{"compound": "PdGaSn", "space_group": "F-43m", "system": "on the lattice of PdAlSn", "method": "HSE03", "theoretical band gap [eV]": 0.00}
{"compound": "Bi2OS2", "space_group": "No. 12", "method": "HSE06+D3(BJ)", "energy of formation [eV per atom]": -0.72}
{"compound": "BeCu2SnSe2S2", "space_group": "C2", "method": "SevenNet-0 (machine-learned potential)", "shear modulus (Hill average) [GPa]": 22.58, "Young's modulus (Hill average) [GPa]": 60.86, "highest zone-centre vibration of the computed cell [cm⁻¹]": 495.6, "energy of mixing from BeCu2SnSe4 and BeCu2SnS4 in the I-4 structure [meV/atom]": 9.150, "Poisson's ratio (Hill average)": 0.348, "longitudinal speed of sound in a polycrystal [km/s]": 4.454}
{"compound": "Be4IrAl", "space_group": "No. 216", "method": "DFT (PBEsol)", "remark": "doubtful", "static permittivity": 30.4}
{"compound": "Sr5LaMg2Ag4", "space_group": "I4/mmm", "method": "rMS-RPBEl", "density of states within about 0.4 eV of the Fermi level [states/eV per atom]": 0.766}
{"compound": "Ba2SrCu3O6", "space_group": "No. 12", "system": "+1.6% equibiaxial strain in (100)", "method": "r2SCAN meta-GGA", "longest distance from O to its first shell of neighbours [Å]": 2.000, "strain normal to the (100) plane [%]": -1.146}
{"compound": "Sn3CdO4", "space_group": "Amm2", "method": "DFT-LDA", "remark": "without LO-TO splitting", "top optical phonon [cm⁻¹]": 527}
{"compound": "ZrRh2Li", "space_group": "No. 123", "system": "+1.2% shear, axes [110] and [001]", "method": "TPSS", "density of states within about 0.2 eV of the Fermi level [states/eV per atom]": 0.459, "mean Fermi velocity [10⁵ m/s]": 5.031, "energy relative to the unstrained cell [meV/atom]": 0.489, "shear stress [GPa]": 0.873}
{"compound": "Ba2MgO2Cl2", "space_group": "C2/m", "method": "DFT-LDA", "hole mass (harmonic mean over directions) [m_e]": 2.109}
{"compound": "BaCu2Al", "space_group": "R-3m", "method": "PBEsol+D3(BJ)", "density of states within about 0.2 eV of the Fermi level [states/eV per atom]": 0.536, "mean Fermi velocity [10⁵ m/s]": 5.426}
{"compound": "Zr2Zn2GaAl", "space_group": "P-6m2", "method": "r2SCAN meta-GGA", "volume [Å³ per atom]": 17.2}
{"compound": "TlPS2Se2", "space_group": "No. 1", "method": "DFT (PBEsol)", "remark": "doubtful", "static permittivity": 15.5}